crystal & symmetry & functional & calculated bandgap energy [eV] \\
\hline
MgSnSb2 & I-42d & GW (G0W0@r2SCAN) & 1.10 \\